Calculated properties

non-crystalline InGaZnO4 formed by cooling at 270 kelvin per picosecond, O atom (neighbours Zn at 1.90 Å (which has 4 O), Zn at 1.95 Å (4 O), In at 2.09 Å (5 O), Zn at 2.09 Å (5 O); 3.29 Å from the defect) at an O vacancy (charge 0; the missing O was bonded to 1 In, 1 Ga and 1 Zn; nearest metals Ga at 1.6 Å, In at 2.4 Å, Zn at 2.5 Å, Zn at 2.8 Å and In at 3.0 Å), broadening of 1 eV, energy axis shifted so the ZnO peak matches experiment by LAK with a full core hole on r2SCAN geometries (remark: not checked against measurements; a learned potential made the glass; it may ionize in a larger cell) => O K-edge absorption intensity at the top of peak 1 of 4 (as a cross section) 0.75 Mb, σ_peak (O K-edge, 2nd of 4 peaks) 0.70 Mb, O K-edge XANES intensity at the top of peak 3 of 4 (as a cross section) 0.92 Mb, photoabsorption cross-section σ at O K-edge peak 4 of 4 0.48 Mb